First-principles data

Compound & Symmetry & Case & Functional & Result & experiment \\
\hline
AlMo2Ti & Ama2 & - & PET-MAD-S 1.6 (machine-learned potential) & volume 15.4 Å³/atom & - \\
ordered Mg0.5Cd0.5S & R3m & -0.75% biaxial strain in the (0001) plane & HSE06 & calculated minimum direct band gap 2.968 eV & - \\
NbRuMo4 & Cmm2 & - & TPSS & DOS within ~0.2 eV of EF 0.891 states/eV per atom; electron spin polarization in an energy window around EF -8.48 %; max. atomic spin moment ms 0.647 μB & - \\
In3GaBi4 & I-42m & - & PET-OMAD-S (machine-learned potential) & volume 36.3 Å³/atom & - \\
Al3NiHf2 & R-3m & - & PBEsol & ρλ along the c-axis 10.84 10⁻¹⁶ Ω m² & - \\
AlIn2PSb2 & I-4m2 & - & PBEsol & C33 77.32 GPa; C44 33.68 GPa; Hill-averaged Poisson ratio 0.286; empirical-model Hv 3.984 GPa; aggregate compressional wave velocity VP 4.210 km/s; polycrystalline transverse sound velocity 2.304 km/s & - \\
B-type yttria & - & +2.25% shear strain between [100] and [010] & PBEsol & calculated bandgap energy 3.99 eV & unstrained Y2O3 (Ia-3): band gap = 5.6 eV (approximate) \\
ordered In0.25Ga0.5Al0.25As & I-42m & - & HSE06 & calculated bandgap energy 1.34 eV & - \\
K3AgC4N4 & R3c & - & PET-OMat-S (machine-learned potential) & lowest zone-center optical phonon frequency (negative if imaginary) 37.44 1/cm & - \\
Ga3CuBa & I4mm & - & PBEsol & formation energy from the elements -0.38 eV atom⁻¹ & - \\
Mg2InN & R-3m & - & HSE12+SOC & DOS within ~0.2 eV of EF 0.151 states/eV per atom; Fermi velocity averaged over the Fermi surface 6.582 10⁵ m/s & - \\
PbAl4 & I4/m & - & MACE-MPA-0 (machine-learned potential) & C11 44.92 GPa; C12 27.24 GPa; C13 35.92 GPa; C33 39.66 GPa; C44 3.59 GPa & - \\